Computed values

r²SCAN predicts that BaHfN2 (P4/nmm) has an electron effective mass in the ab plane of 0.22 m₀.
r²SCAN predicts that ZnLa2 (Cmcm, No. 63) has a mean Bader charge on lanthanum atoms of 0.65 e and a mean Bader charge on zinc atoms of -1.29 e.